DFT results

NbW4 [Fmmm] by DFT (PBEsol) -> lattice parameter along the a axis 3.168 Å, cell length b 4.485 Å, c 22.53 Å, D_calc 17.19 g cm⁻³, average nearest-neighbor distance ⟨dNN⟩ 2.727 Å, shortest center-to-vertex distance in the Nb coordination polyhedron 2.746 Å
La₄CrIn intermetallic [F-43m] by DFT (PBE) -> net spin moment 0.4 Bohr magnetons per atom
Fe₂CoPd intermetallic [R-3m], with the lattice vectors of Fe₂CoNi by DFT (PBEsol) -> DOS near EF (about ±0.2 eV) 1.416 states/eV per atom, ⟨vF⟩ 2.545 10⁵ m/s, max. atomic spin moment ms 2.092 μ_B, free-carrier plasma energy averaged over all directions 6.007 eV, basal-plane Drude plasma energy ħω_p 6.354 eV, bare c-axis plasma frequency ωp,c 5.242 eV
Fe₆GdGe₅Si [Cmcm] by PBE+U -> net spin moment 0.3 Bohr magnetons per atom